When the vacancy–vacancy complex (V$_\text{O}$–V$_\text{O}$) in MgO (magnesium oxide) (Fm$\bar{3}$m) (charge +1, spin 1/2, about D2h symmetry, nucleus: Mg with 5 O at 2.03 to 2.10 Å, with the most spin, mean of 4 alike) is calculated with DD-PBE0 on HSE06 geometries (remark: the isotropic part lacks core polarization), the ²⁵Mg Fermi contact term a$_{iso}$ is -10.9 MHz and the magnesium-25 anisotropic HFCC b defined by A∥ = a$_{iso}$ + 2b is -1.23 MHz.